Experimentally, MnKCl3 (phase not stated) has a formation enthalpy of -223.4 kcal/mol (298 K, solution calorimetry). r2SCAN+rVV10 predicts that MnKCl3 (No. 62) has a formation energy from the elements of -1.96 eV atom⁻¹.

r²SCAN gives RbZn4TlSb4 (I4) a formation energy from the elements of -0.17 eV atom⁻¹.

r2SCAN+U predicts that MoOF (Pmn21) has a formation energy from the elements of -2.27 eV atom⁻¹.

r2SCAN+rVV10 predicts that HfLa2N2Se2 (No. 139) has a formation energy from the elements of -2.13 eV atom⁻¹.

r2SCAN+rVV10 gives SnTl2Te2 (No. 1) (no spin) a formation energy from the elements of -0.30 eV atom⁻¹.

r2SCAN+rVV10 gives BiCsCl6 (No. 166) a formation energy from the elements of -1.21 eV atom⁻¹.

r2SCAN+U predicts that PdNi4O5 (No. 166) has a formation energy from the elements of -1.01 eV atom⁻¹.

r2SCAN+U predicts that brownmillerite Mn2Sr2O5 (No. 46) has a formation energy from the elements of -2.56 eV atom⁻¹.